Within RPBE, an interstitial N atom (N(i)) in iron in Im-3m (ferromagnetic, p(N2) = 1 bar, assuming no compound formation) (remark: this method missed its lab check on heats of solution) is found to have a log10 of the solubility in N atoms per host atom (100 °C) of -8.3, a log10 of the solubility in N atoms per host atom (400 °C) of -6.3 and a log10 of the solubility in N atoms per host atom (800 °C) of -5.4. Interstitial N in Co in P63/mmc (ferromagnetic, under 1 bar each of NH3 and H2, if no compound forms) was studied in r2SCAN on rescaled RPBE geometries (remark: the same calculation in RPBE missed its lab check on heats of solution; this functional tends to overestimate metals' moments), where its log10 of the solubility in N atoms per host atom (100 °C) equals -17.7, its log10 of the solubility in N atoms per host atom (400 °C) equals -9.3 and its log10 of the solubility in N atoms per host atom (800 °C) equals -5.2. N trapped at a vacancy in Nb in Im-3m (vacancies in equilibrium, under 1 bar of N2, if no compound forms) was studied in PBEsol on rescaled r2SCAN geometries (remark: not checked against measurements), where its log10 of the solubility in N atoms per host atom (800 °C) equals -2.3. Interstitial N in Pd in Fm-3m (under 1 bar each of NH3 and H2, if no compound forms) was studied in r2SCAN+rVV10 on rescaled r2SCAN geometries (remark: the same calculation in r2SCAN missed its lab check on heats of solution; run without spin, though r2SCAN would give the crystal moments), where its log10 of the solubility in N atoms per host atom (100 °C) equals -23.5, its log10 of the solubility in N atoms per host atom (400 °C) equals -12.3 and its log10 of the solubility in N atoms per host atom (800 °C) equals -6.9.